Crystal; Space group; Functional; Remark; Result
Zn2Si; Immm; PET-OMat-S (machine-learned potential); -; wavenumber of the lowest-lying optical phonon at the Brillouin zone centre (negative if imaginary) 82.35 cm-1
AgPdGa; P-6m2; WC; -; mean atomic volume 16 Å^3/atom
barium scandium oxide (Ba3Sc4O9); R-3; MACE-MPA-0 (machine-learned potential); -; wavenumber of the lowest-lying optical phonon at the Brillouin zone centre (negative if imaginary) 51.99 cm-1
Ti-Mo-Pt compound TiMoPt6; P4/mmm; hybrid DFT (HSE06); doubtful: it includes the strain energy of another functional's geometry; ΔHf -0.6 eV per atom